Simulation summary

| Crystal | Symmetry | Case | Functional | Result | experiment |
|---|---|---|---|---|---|
| Mg2Cd2ZnS5 | P1 | P1 order with 55% unlike pairs | DFT-PBEsol | energy relative to the Cm order -1.267 meV/atom | - |
| tetragonal SnPbSeTe | P4mm | -3% [001] uniaxial strain | DFT-PBEsol | mean transverse strain 0.131 % | - |
| LiCaBN2 | I-4m2 | - | DFT-PBEsol | static dielectric constant 11.0 | - |
| Ga4As3Sb | P-43m | - | DFT-HSE06 | calculated band gap 0.78 eV | GaAs0.75Sb0.25 (alloy, F-43m): band gap 1.08 eV (film, 300 K, photoemission) |